Computed values

Within r2SCAN+rVV10, a surface Ga atom (bonded to 2 F and 3 O; 1.6 Å below the surface's top heavy atom; one of 4 alike) of fluorinated β-Ga2O3(010), with 2.9 terminal F and 8.7 bridging F per nm² (remark: the surface is metastable, as it has a lower form) is found to have a min. Ga-F bond distance of 1.74 Å, a longest Ga–F bond of 1.99 Å, a min. Ga-O bond distance of 1.87 Å and a longest Ga–O bond of 2.04 Å.